Task: estimate the a search for surface states (r2SCAN) result for α-ZnP2 (space group P43212).
Answer: calculated extension of empty surface states into the gap from the conduction band edge 0.00 eV, calculated extent of occupied surface states into the band gap 0.00 eV and calculated total extent of surface states into the band gap 0.00 eV

Q: What does a search for surface states (r2SCAN) give for BaAg2GeS4 (space group I-42m) (remark: may differ on a face or cut of like energy)?
A: The calculated extension of empty surface states into the gap from the conduction band edge is 0.00 eV, the calculated extent of occupied surface states into the band gap is 0.00 eV and the calculated total extent of surface states into the band gap is 0.00 eV.

Task: estimate the a search for surface states (r2SCAN) result for AcPtI (space group P-3m1).
Answer: calculated extension of empty surface states into the gap from the conduction band edge 0.00 eV, calculated extent of occupied surface states into the band gap 0.00 eV and calculated total extent of surface states into the band gap 0.00 eV

Task: estimate the a search for surface states (r2SCAN+rVV10) result for ordered Mg0.6Hg0.4S (space group I-4m2).
Answer: calculated extension of empty surface states into the gap from the conduction band edge 0.00 eV, calculated extent of occupied surface states into the band gap 0.00 eV and calculated total extent of surface states into the band gap 0.00 eV

Task: estimate the a search for surface states (r2SCAN+rVV10) result for TlYTe4 (space group P4/nbm) (remark: a narrow gap among heavy atoms, without spin-orbit coupling).
Answer: calculated extension of empty surface states into the gap from the conduction band edge 0.00 eV, calculated extent of occupied surface states into the band gap 0.02 eV and calculated total extent of surface states into the band gap 0.02 eV

Q: What does a search for surface states (r2SCAN) give for CdGaSbTe (space group Pmn2_1)?
A: The calculated extension of empty surface states into the gap from the conduction band edge is 0.00 eV, the calculated extent of occupied surface states into the band gap is 0.01 eV and the calculated total extent of surface states into the band gap is 0.01 eV.

Task: estimate the a search for surface states (r2SCAN+rVV10) result for hexagonal InGaO3 (space group P6_3/mmc).
Answer: calculated extension of empty surface states into the gap from the conduction band edge 0.17 eV, calculated extent of occupied surface states into the band gap 0.57 eV and calculated total extent of surface states into the band gap 0.74 eV

Task: estimate the a search for surface states (r2SCAN+rVV10) result for In2SnTe (space group I-42d) (remark: may differ on a face or cut of like energy; a narrow gap among heavy atoms, without spin-orbit coupling).
Answer: calculated extension of empty surface states into the gap from the conduction band edge 0.00 eV, calculated extent of occupied surface states into the band gap 0.01 eV and calculated total extent of surface states into the band gap 0.01 eV

Task: estimate the a search for surface states (r2SCAN) result for HfSnO4 (space group Cmmm).
Answer: calculated extension of empty surface states into the gap from the conduction band edge 0.92 eV, calculated extent of occupied surface states into the band gap 0.16 eV and calculated total extent of surface states into the band gap 1.07 eV

Q: What does a search for surface states (r2SCAN+rVV10) give for ordered Mg0.4Cd0.6Se (space group I-4m2) (remark: may differ on a face or cut of like energy)?
A: The calculated extension of empty surface states into the gap from the conduction band edge is 0.00 eV, the calculated extent of occupied surface states into the band gap is 0.09 eV and the calculated total extent of surface states into the band gap is 0.09 eV.

Task: estimate the a search for surface states (r2SCAN+rVV10) result for ordered AgAlTe1.5Se0.5 (space group C2) (remark: may differ on a face or cut of like energy).
Answer: calculated extension of empty surface states into the gap from the conduction band edge 0.00 eV, calculated extent of occupied surface states into the band gap 0.00 eV and calculated total extent of surface states into the band gap 0.00 eV

Q: What does a search for surface states (r2SCAN) give for BaY2O4 (barium yttrium oxide) (space group Pnma) (remark: may differ on a face or cut of like energy)?
A: The calculated extension of empty surface states into the gap from the conduction band edge is 0.35 eV, the calculated extent of occupied surface states into the band gap is 0.20 eV and the calculated total extent of surface states into the band gap is 0.55 eV.

Task: estimate the a search for surface states (r2SCAN+rVV10) result for In3AlP4 (space group I-42m) (remark: may differ on a face or cut of like energy).
Answer: calculated extension of empty surface states into the gap from the conduction band edge 0.21 eV, calculated extent of occupied surface states into the band gap 0.01 eV and calculated total extent of surface states into the band gap 0.22 eV

Task: estimate the a search for surface states (r2SCAN+rVV10) result for Ag2CdSnTe2Se2 (space group C2) (remark: a narrow gap among heavy atoms, without spin-orbit coupling).
Answer: calculated extension of empty surface states into the gap from the conduction band edge 0.00 eV, calculated extent of occupied surface states into the band gap 0.00 eV and calculated total extent of surface states into the band gap 0.00 eV